DFT results

| Crystal | Symmetry | Method | Formation energy [eV/atom] | lab value |
|---|---|---|---|---|
| CaO2 | Pna21, no. 33 | MACE-MPA-0 (machine-learned potential) | -2.13 | CaO2 (I4/mmm): formation enthalpy -157.5 kcal/mol |
| Cr8BC3 | C2 | r2SCAN | 0.12 | - |
| W9NbTa2 | Immm, no. 71 | r2SCAN | -0.08 | - |
| Sc2As | P-62m | MS-PBEl | -0.98 | - |
| NbFeGe | Pnma | PET-OMat-S (machine-learned potential) | -0.36 | - |
| ordered Ga0.2Al0.8As | I-4m2, no. 119 | r2SCAN+D4 | -0.58 | - |
| Li2ZnSiS2Te2 | C2 | WC | -0.72 | - |
| Rh5IrTi2 | I4/mmm, no. 139 | PBEsol | -0.66 | - |
| AlTa2Ti2C3 | P3m1, no. 156 | PBEsol | -0.78 | - |
| Cs3AuO | P63/mmc | vdW-DF-cx | -0.98 | - |
| ordered RbI1.75Cl0.25 | Amm2, no. 38 | PBEsol | -1.22 | - |
| CoFeCuSrF8 | Cmm2, no. 35 | PBEsol | -2.22 | - |